Computed values

1. reaction Ru(acac)3* → Ru(CH3C(O)CHC(CH2)O)(acac)2* + H* on Ru(0001) precovered with 12.6 Si per nm², 1.59 nm² cell, acac: acetylacetonate: optB88-vdW//rev-vdW-DF2 (remark: the same calculation in rev-vdW-DF2 missed its lab check on clean surfaces' barriers; the layer has a lower arrangement that the search missed; the barrier may be far too high, as the path may not begin at the reactant's lowest pose; the surface itself rearranges; the layer rearranges into a lower form than its reference; the search may have missed a lower arrangement of the layer; only an estimate, as no saddle converged; it binds differently on the clean surface) ΔE<sub>TS</sub> relative to the clean surface (gas-phase reference for both) 2.26 eV
2. amorphous Si3N4 with 4.3 NH2 and 4.3 NH per nm², reaction N-H* + MoCp2H2 → N-MoH2(C5H5)* + CpH (MoCp2H2 = bis(cyclopentadienyl)dihydridomolybdenum) at a full inhibitor layer of acetylacetone (enol) (bound by Hacac + NH2* → C5H7O2* + NH3; 3.4 per nm²), less one molecule per cell,, 1.16 nm² cell: r2SCAN+rVV10 (remark: a spectator ligand has slipped on or left its metal; one patch of a glass that a learned potential made; the slab has a lower form) length of the reacting H–C bond in the transition-state structure 2.33 Å, length of the reacting Mo–N bond in the transition-state structure 2.50 Å, length of the reacting N–H bond in the transition-state structure 1.49 Å, r<sub>TS</sub>(Mo–C), shortest of 5 reacting contacts 2.29 Å, TS Mo–C distance (reacting, longest of 5) 2.34 Å